Computed values

According to transition-state theory on r2SCAN+rVV10, the reaction MoCl5 → MoCl4* + Cl* at a full inhibitor layer of (dimethylamino)trimethylsilane (bound by SiMe3(NMe2) → SiC3H9* + C2H6N*; 1.1 per nm²) on Ru(0001), with a quarter layer of O in hcp hollows (2×2) (1.76 nm² cell, gas at 10 Pa) (remark: not checked against measurements; the inhibitors move aside, over an unknown barrier; with estimated vibrations) has an Arrhenius Ea of the reaction from the adsorbed state at 400 °C of 0.45 eV, a log10 A (s⁻¹), reaction from the adsorbed state, 400 °C of 13.2, a base-10 logarithm of the unimolecular rate constant from the adsorbed state in s⁻¹ at 400 °C of 9.8, a lg(k_rev/s⁻¹), T = 400 °C of 5.7 and a log10(r_fwd / s⁻¹) per site at 400 °C, reverse reaction neglected of 4.1.

At the transition-state theory on r2SCAN+rVV10 level, the reaction MoOF3* + H2 → MoHOF2* + HF on amorphous HfO2 with 6.7 OH per nm², carrying the product of O-H* + MoOF4 → O-MoOF3* + HF (1.19 nm² supercell, gas pressure 10 Pa) (remark: not checked against measurements; an unconfirmed saddle; one patch of a glass that a learned potential made; the precursor's own reaction is doubtful; with estimated vibrations) shows an Arrhenius Ea of the reaction from the adsorbed state at 250 °C of 1.13 eV, a log10 A (s⁻¹), reaction from the adsorbed state, 250 °C of 12.0, a base-10 logarithm of the unimolecular rate constant from the adsorbed state in s⁻¹ at 250 °C of 1.0 and a base-10 logarithm of the reactive sticking coefficient, 250 °C of -14.4.

At the transition-state theory on r2SCAN+rVV10 level, the reaction Ru(tmm)(CO)3 → C7H5O3Ru* + H* (by C-H scission; Ru(tmm)(CO)3 = tricarbonyl(trimethylenemethane)ruthenium) at a full inhibitor layer of aniline (bound by aniline → C6H6N* + ½ H2; 3.0 per nm²), less one molecule per cell, on Rh(111) (clean surface) (0.99 nm² supercell, gas pressure 10 Pa) (remark: not checked against measurements; r2SCAN+rVV10's magnetism here may be an artefact; with estimated vibrations) shows an Arrhenius Ea of the reaction from the adsorbed state at 250 °C of 0.45 eV, a log10 A (s⁻¹), reaction from the adsorbed state, 250 °C of 11.3, a base-10 logarithm of the unimolecular rate constant from the adsorbed state in s⁻¹ at 250 °C of 7.0, a lg(k_rev/s⁻¹), T = 250 °C of 6.3 and a base-10 logarithm of the reactive sticking coefficient, 250 °C of -3.6.

According to transition-state theory on r2SCAN+rVV10, the reaction C5H7O2* + H2 → Hacac + H* at a full inhibitor layer of acetylacetone (enol) (bound by Hacac → C5H7O2* + ½ H2; 2.4 per nm²) on Pt(111) (clean surface) (1.67 nm² supercell, gas pressure 10 Pa) (remark: this method missed its lab check on layers' densities and losses; the saddle may be that of another motion) has an Arrhenius Ea of the reaction from the adsorbed state at 250 °C of 0.32 eV, a log10 A (s⁻¹), reaction from the adsorbed state, 250 °C of 10.5, a base-10 logarithm of the unimolecular rate constant from the adsorbed state in s⁻¹ at 250 °C of 7.4, a lg(k_rev/s⁻¹), T = 250 °C of 5.8 and a base-10 logarithm of the reactive sticking coefficient, 250 °C of -4.9.

According to transition-state theory on rev-vdW-DF2//r2SCAN+rVV10, the reaction N-H* + Ru(tmm)(CO)3 → N-Ru(CO)3(tmm·H)* (Ru(tmm)(CO)3 = tricarbonyl(trimethylenemethane)ruthenium) at a full inhibitor layer of pinacolborane (bound by HBpin + H* → BC6H12O2* + H2; 1.7 per nm²) on a-Si3N4 surface bearing 4.3 NH2 groups and 4.3 NH groups per nm² (1.16 nm² supercell, gas pressure 10 Pa) (remark: not checked against measurements; its edge-sharing tetrahedra may be unusually reactive; one patch of a glass that a learned potential made; the slab has a lower form; with estimated vibrations) has an Arrhenius Ea of the reaction from the adsorbed state at 250 °C of 1.38 eV, a base-10 logarithm of the unimolecular rate constant from the adsorbed state in s⁻¹ at 250 °C of -0.1, a lg(k_rev/s⁻¹), T = 250 °C of 8.2 and a log10(r_fwd / s⁻¹) per site at 250 °C, reverse reaction neglected of -10.1.

At the transition-state theory on optB88-vdW//r2SCAN+rVV10 level, the reaction [C4H9S]* + HfCl4 → Cl* + [C4H9S]HfCl3 at a full inhibitor layer of butanethiol (bound by BuSH → C4H9S* + ½ H2; 5.6 per nm²), less one molecule per cell, on Cu(110) (clean surface) (1.08 nm² supercell, gas pressure 10 Pa) (remark: not checked against measurements; from a constrained structure, not a true saddle; the products lie above the transition state; the top may be a constrained point on the way into the layer; with estimated vibrations) shows an Arrhenius Ea of the reaction from the adsorbed state at 250 °C of 0.70 eV, a base-10 logarithm of the unimolecular rate constant from the adsorbed state in s⁻¹ at 250 °C of 5.9 and a base-10 logarithm of the reactive sticking coefficient, 250 °C of -7.4.

According to transition-state theory on optB88-vdW//r2SCAN+rVV10, the reaction [C6H5O]* + Ru(tmm)(CO)3 → [C6H5O]Ru(tmm)(CO)2* + CO (Ru(tmm)(CO)3 = tricarbonyl(trimethylenemethane)ruthenium) at a full inhibitor layer of phenol (bound by phenol + OH* → C6H5O* + H2O; 4.1 per nm²) on amorphous SiO2 with 4.1 OH per 100 Å² of surface (1.45 nm² supercell, gas pressure 10 Pa) (remark: not checked against measurements; from a constrained structure, not a true saddle; one patch of a glass that a learned potential made; the slab has a lower form; with estimated vibrations) has an Arrhenius Ea of the reaction from the adsorbed state at 250 °C of 4.54 eV, a base-10 logarithm of the unimolecular rate constant from the adsorbed state in s⁻¹ at 250 °C of -31.8 and a base-10 logarithm of the reactive sticking coefficient, 250 °C of -43.4.

According to transition-state theory on HSE06-D3(BJ)//r2SCAN+rVV10, the reaction C5H13O2Si* + H2O → C5H14O3Si + H* at a full inhibitor layer of trimethoxy(propyl)silane (bound by Si(nPr)(OMe)3 + H* → SiC5H13O2* + CH4O; 2.0 per nm²) on amorphous WO3 with 4.1 OH per nm² (a model of tungsten's native oxide) (1.46 nm² cell, gas at 10 Pa) (remark: r2SCAN+rVV10 missed its lab check on layers' densities and losses; one patch of a glass that a learned potential made) has an Arrhenius Ea of the reaction from the adsorbed state at 250 °C of 1.04 eV, a base-10 logarithm of the unimolecular rate constant from the adsorbed state in s⁻¹ at 250 °C of 0.6, a lg(k_rev/s⁻¹), T = 250 °C of 2.4, an Arrhenius activation energy of the gaseous product's desorption step, 250 °C of 1.11 eV, a log10[k_des(product) (s⁻¹)] at 250 °C of 8.7 and a base-10 logarithm of the reactive sticking coefficient, 250 °C of -12.5.